First-principles data

- MoNi3Ge2Si2 (Pm), on the lattice of CoNi3Ge2Si2: PBEsol density of states N(E) averaged over approximately E_F ± 0.2 eV 0.466 states/eV per atom
- Bi₆NaY (P4/mmm), at 6 GPa: PBE density of states N(E) averaged over approximately E_F ± 0.2 eV 0.437 states/eV per atom
- Ga₂SSe₂ (P3m1), at 3 GPa: LDA+SOC density of states N(E) averaged over approximately E_F ± 0.2 eV 0.307 states/eV per atom
- Al₂Co₂Cu (R3̄m), -3.6% biaxial strain in the (0001) plane: PBEsol density of states N(E) averaged over approximately E_F ± 0.2 eV 1.124 states/eV per atom, spin polarisation near the Fermi level -51.35 %, maximum local spin moment 1.003 μB
- CoNi2Si6 (Immm): PBEsol density of states N(E) averaged over approximately E_F ± 0.2 eV 0.147 states/eV per atom
- BiRh₂ (Fm3̄m): LDA (VWN) density of states N(E) averaged over approximately E_F ± 0.2 eV 0.487 states/eV per atom, mean Fermi velocity ⟨v_F⟩ 6.117 10⁵ m/s
- CNNbW (P3m1): WC+SOC density of states N(E) averaged over approximately E_F ± 0.2 eV 0.142 states/eV per atom
- Hf3TiN4 (Pm-3m): PBEsol density of states N(E) averaged over approximately E_F ± 0.2 eV 0.359 states/eV per atom
- Fe5Pd2PtNi2 (P4mm): LDA density of states N(E) averaged over approximately E_F ± 0.2 eV 0.807 states/eV per atom, spin polarisation near the Fermi level -59.34 %, maximum local spin moment 2.869 μB
- AgLaZn (P6̄m2), -1% uniaxial strain along [11-20]: revPBE+D3(BJ) density of states N(E) averaged over approximately E_F ± 0.2 eV 0.612 states/eV per atom, strain energy 0.755 meV atom⁻¹, axial stress under uniaxial loading (tensile positive) -0.911 GPa
- CoFeNi₂ (Pmmm), -2% biaxial strain in the (001) plane: revPBE density of states N(E) averaged over approximately E_F ± 0.2 eV 0.804 states/eV per atom, mean Fermi velocity ⟨v_F⟩ 2.935 10⁵ m/s, spin polarisation near the Fermi level -63.62 %, maximum local spin moment 2.635 μB
- GeNdSi (Imma): r2SCAN density of states N(E) averaged over approximately E_F ± 0.2 eV 0.895 states/eV per atom, spin polarisation near the Fermi level 50.82 %, maximum local spin moment 2.939 μB
- Al₂Ni (Cmcm): PBEsol density of states N(E) averaged over approximately E_F ± 0.2 eV 0.421 states/eV per atom, polarization-averaged intraband plasma energy 5.868 eV, direction-averaged resistivity scaling figure of merit (ρ_0λ) 9.872 10⁻¹⁶ Ω m²
- Cu₃Ni₃Sn₂ (Pm), -3% biaxial strain in the (001) plane: PBEsol density of states N(E) averaged over approximately E_F ± 0.2 eV 0.494 states/eV per atom
- TiTaGe2Si2 (F222), +1.5% shear strain between [010] and [001]: PBE density of states N(E) averaged over approximately E_F ± 0.2 eV 0.289 states/eV per atom, strain energy 0.864 meV atom⁻¹, shearing stress (τ) 1.207 GPa
- MgPtO2 (R-3m), on the lattice of MgNiO2: PBEsol density of states N(E) averaged over approximately E_F ± 0.2 eV 0.965 states/eV per atom, mean Fermi velocity ⟨v_F⟩ 2.051 10⁵ m/s
- SSe₂Sn₂Te (P3m1), at 4 GPa: PBE+D3(BJ) density of states N(E) averaged over approximately E_F ± 0.2 eV 0.496 states/eV per atom
- Ga2SbCl (P-6m2): r2SCAN density of states N(E) averaged over approximately E_F ± 0.2 eV 0.226 states/eV per atom
- CrSi₄W (Cmmm), -1.6% biaxial strain in the (001) plane: WC density of states N(E) averaged over approximately E_F ± 0.2 eV 0.103 states/eV per atom
- ordered Hf₀.₅Zr₀.₅C (P4/mmm), -4.5% uniaxial strain along [100]: rSCAN density of states N(E) averaged over approximately E_F ± 0.2 eV 0.121 states/eV per atom
- In₂LuPt (P4/mmm): PBE density of states N(E) averaged over approximately E_F ± 0.2 eV 0.531 states/eV per atom, mean Fermi velocity ⟨v_F⟩ 7.022 10⁵ m/s
- NiAs-type chromium antimonide, at 7.5 GPa: PBE density of states N(E) averaged over approximately E_F ± 0.2 eV 0.566 states/eV per atom, spin polarisation near the Fermi level 19.58 %, maximum local spin moment 2.284 μB [measured: CrSb (P63/mmc) at ambient pressure: ordered moment 2.7 μB (for Cr, 298 K, neutron diffraction)]
- AlCu₂Ni (P2/m): MS2 density of states N(E) averaged over approximately E_F ± 0.2 eV 0.449 states/eV per atom, mean Fermi velocity ⟨v_F⟩ 5.313 10⁵ m/s
- hcp aluminum: PBEsol density of states N(E) averaged over approximately E_F ± 0.2 eV 0.425 states/eV per atom, mean Fermi velocity ⟨v_F⟩ 14.64 10⁵ m/s, G_VRH 22.50 GPa, E_VRH 61.66 GPa, elastic constant C11 121.1 GPa, elastic constant C12 61.10 GPa [measured: Al (Fm-3m): shear modulus 25 GPa; Al (fcc, Fm-3m): Young's modulus 72 GPa (293 K)]
- tantalum (Im3̄m): PBE density of states N(E) averaged over approximately E_F ± 0.2 eV 1.352 states/eV per atom, mean Fermi velocity ⟨v_F⟩ 5.880 10⁵ m/s, G_VRH 65.26 GPa, E_VRH 176.2 GPa, elastic constant C11 263.9 GPa, elastic constant C12 160.7 GPa [measured: shear modulus 70 GPa, Young's modulus 186 GPa (bulk), C11 264 GPa (bcc, single crystal), C12 156 GPa (single crystal, 298 K)]
- Al₆CuIr (P6̄m2): optB88-vdW density of states N(E) averaged over approximately E_F ± 0.2 eV 0.338 states/eV per atom
- L12 Pt₃Zn (Pm3̄m): PBE density of states N(E) averaged over approximately E_F ± 0.2 eV 0.986 states/eV per atom
- Zn4ZrN2As2 (P4/mmm): PBEsol (remark: doubtful) density of states N(E) averaged over approximately E_F ± 0.2 eV 0.124 states/eV per atom
- CS₂Ti₂ (I4/mmm), at 4 GPa: PBE+D3(BJ) (remark: doubtful) density of states N(E) averaged over approximately E_F ± 0.2 eV 0.279 states/eV per atom
- BaI₂InP (P6̄m2), at 6 GPa: rVV10 (remark: doubtful) density of states N(E) averaged over approximately E_F ± 0.2 eV 0.049 states/eV per atom
- selenium (Pmc2₁), at 4.5 GPa: LDA (remark: doubtful) density of states N(E) averaged over approximately E_F ± 0.2 eV 0.447 states/eV per atom, mean Fermi velocity ⟨v_F⟩ 12.69 10⁵ m/s, ΔH relative to C2/m 0.800 meV atom⁻¹
- copper gallium oxide (I4mm), at 12 GPa: LDA (remark: doubtful: the average over energy may be far from the value at the Fermi level itself, and can even change the other way) density of states N(E) averaged over approximately E_F ± 0.2 eV 0.255 states/eV per atom